{"formula": "orthorhombic Zr3Pd3Zn2Al", "sg": "Amm2, No. 38", "case": "neutral native Pd interstitial (Pd_i), 27 atoms per supercell", "xc": "DFT-r2SCAN", "largest shift of a host atom [Å]": 0.667}
{"formula": "KCu2BiCl6", "sg": "P-1", "case": "neutral Ar interstitial, 30-atom cell", "xc": "DFT-r2SCAN", "largest shift of a host atom [Å]": 0.960}
{"formula": "Rb2SiAs2", "sg": "Ibam", "case": "neutral Si interstitial, 30-atom cell", "xc": "DFT-HSE06", "largest shift of a host atom [Å]": 1.151}
{"formula": "cubic barium boride (BaB6)", "sg": "Pm-3m, No. 221", "case": "neutral native B interstitial (B_i), 28 atoms per supercell", "xc": "DFT-PBEsol", "largest shift of a host atom [Å]": 0.754}